Calculated properties

1. TaGeAs (space group C2/m, No. 12): DFT (r2SCAN) magnetic moment per atom 0.00 μB/atom
2. Pb2GeO6 (space group P321, No. 150): DFT (r2SCAN) bulk elastic modulus 161 GPa
3. Li2Ti3Pt2AuAl3 (space group Imm2, No. 44): B3LYP, of the electrons alone, at long wavelengths birefringence Δn 0.063, real part of the refractive index 4.393
4. IrZnGa2 (space group P42/mnm): DFT (r2SCAN) E_form -0.43 eV/atom
5. ZnBe31O32(21-30) surface (space group P3m1, No. 156): DFT (r2SCAN) surface energy 1.54 J/m²
6. LiTiWO4 (space group P4_122, No. 91): r2SCAN+U mass per unit volume 6.38 g/cm^3
7. pyrochlore La2Ti2O7 (space group Fd-3m): DFT (r2SCAN) calculated E_g 3.27 eV; vs measured: La2Ti2O7 (P21): optical gap = 4.0 eV
8. RbSbF4 (space group Ama2, No. 40): DFT (r2SCAN) bulk elastic modulus 19 GPa
9. MgNi3O4 (space group Pm-3m, No. 221): r2SCAN+U shear modulus 116 GPa, Young's modulus of elasticity 292 GPa
10. Y2CoAl8 (space group P4/mmm, No. 123): DFT (r2SCAN) mass per unit volume 3.85 g/cm^3, ΔE vs. competing phases 21 meV per atom, cohesive energy 4.24 eV/atom, density of states at the Fermi level 0.29 per eV per atom
11. Mg3CdTe4 (space group Pmn2_1, No. 31): hybrid DFT (HSE06) magnetic moment per atom 0.00 μB/atom
12. Ba2Cu3 (space group R-3m, No. 166): r2SCAN+rVV10 bulk elastic modulus 28 GPa